Q: What does r2SCAN+rVV10 give for the band of the bend of OH bonded to two Al (mixed with the symmetric Mo-O stretch of O bonded to two Al and Mo; the 3rd highest in wavenumber of 3 such; 2 modes per cell) at the reacting site after the step O-H* + (O)2MoF4* → (O)3MoF3* + HF (earlier: MoF6 binds at O-H and loses F as HF, then the grafted group loses F as HF to another O-H) on hydroxylated α-Al2O3(0001), with 15.3 bridging OH per nm² (1.4 nm² cell) (remark: such values missed their lab check in r2SCAN+rVV10; the product may have lower forms)?
A: The harmonic wavenumber of the lowest mode in the band is 820 1/cm, the maximum harmonic wavenumber among the band's modes is 843 1/cm, the band position in the harmonic approximation with the electric vector perpendicular to the surface is 842 1/cm and the ν̃_harm for in-plane polarised light is 829 1/cm.

Task: estimate the r2SCAN+rVV10 result for the band of the rock of CH3 bonded to Si (mixed with the antisymmetric Si-C stretch of CH3 bonded to Si; the 2nd highest in wavenumber of 3 such; 2 modes per cell) at the reacting site after the step S-H* + SiMe3(NMe2) → S-SiMe3* + HNMe2 on zincblende ZnS(110) surface with one H<sub>2</sub>S adsorbed per surface Zn atom and 1/3 of the molecules dissociated to SH + H (A<sub>cell</sub> = 1.2 nm²) (remark: the product may have lower forms).
Answer: harmonic wavenumber of the lowest mode in the band 760 1/cm, maximum harmonic wavenumber among the band's modes 786 1/cm, band position in the harmonic approximation with the electric vector perpendicular to the surface 764 1/cm and ν̃_harm for in-plane polarised light 776 1/cm

Q: What does r2SCAN+rVV10 give for the band of the Si-N stretch of NH2 bonded to Si (mixed with the motion of the slab's own bonds; 4 modes per cell) at the reacting site before the step N-H* + HfCl4 → N-HfCl3* + HCl on β-Si<sub>3</sub>N<sub>4</sub>(0001) with NH<sub>2</sub> and NH coverages of 6.0 and 6.0 nm⁻² (A<sub>cell</sub> = 1.5 nm²) (remark: such values missed their lab check in r2SCAN+rVV10)?
A: The harmonic wavenumber of the lowest mode in the band is 825 1/cm, the maximum harmonic wavenumber among the band's modes is 844 1/cm, the band position in the harmonic approximation with the electric vector perpendicular to the surface is 843 1/cm and the ν̃_harm for in-plane polarised light is 834 1/cm.

Q: What does r2SCAN+rVV10 give for the band of the bend of OH bonded to Si (the lower in wavenumber of 2 such; 2 modes per cell) at the reacting site before the step Al-O-H* + HfCl4 → Al-O-HfCl3* + HCl (earlier: AlMe3 monomer binds at O-H and loses Me as CH4, then H2O replaces the grafted group's Me with OH, releasing CH4 (twice)) on (101) surface of α-cristobalite SiO<sub>2</sub> with 4.9 Q³ silanols/nm² (A<sub>cell</sub> = 1.6 nm²) (remark: such values missed their lab check in r2SCAN+rVV10; less sure, as it couples to atoms that were held)?
A: The harmonic wavenumber of the lowest mode in the band is 841 1/cm, the maximum harmonic wavenumber among the band's modes is 875 1/cm, the band position in the harmonic approximation with the electric vector perpendicular to the surface is 863 1/cm and the ν̃_harm for in-plane polarised light is 846 1/cm.

Task: estimate the r2SCAN+rVV10 result for the band of the skeletal bend at C bonded to Mo and O (mixed with the skeletal bend at Mo bonded to five C and O; skeletal bend at O bonded to C and Hf; the highest in wavenumber of 4 such; 2 modes per cell) at the reacting site after the step Mo(CO)6 → Mo(CO)5* + CO on hydroxylated monoclinic HfO2(-111), with 2.3 terminal OH and 2.3 bridging OH per nm² (1.3 nm² cell) (remark: such values missed their lab check in r2SCAN+rVV10; the product may have lower forms).
Answer: harmonic wavenumber of the lowest mode in the band 538 1/cm and maximum harmonic wavenumber among the band's modes 550 1/cm